DFT results

one CH4 molecule on free-standing monolayer h-BN with a ten-atom hole (two fused rings) whose 8 rim atoms each carry one H, the relaxed defect's two sides differ, and one is called the upper
functional: transition-state theory on r²SCAN+rVV10
remark: not checked against measurements; rough, by a factor of ten or more; no tunnelling
log10(k/s⁻¹) for crossing the permeation barrier, per pore, from the gas at 1 bar and 25 °C: -1.0
common logarithm of the kinetic prefactor in s⁻¹ for transmission through one opening from gas at 1 bar and 25 °C: 5.1
log10(k/s⁻¹) for crossing the permeation barrier, per pore, from the gas at 1 bar and 400 °C: 3.3
common logarithm of the kinetic prefactor in s⁻¹ for transmission through one opening from gas at 1 bar and 400 °C: 5.9